Sc3MgIr4 (space group R-3m)
functional: r2SCAN
bulk modulus K: 173 GPa